DFT results

The (001) surface of RbSO2F (space group P21/m) (20.4 Å film) was studied in PBE0@PBE, where its ionization potential (IP) equals 7.74 eV.
the ilmenite-type MgGeO3 (0001) surface (slab thickness = 4.6 Å) was studied in DFT-PBEsol, where its mean NN distance equals 1.903 Å, its z_max − z_min of the slab's atomic positions equals 3.077 Å and its shortest interatomic distance d_min equals 1.902 Å.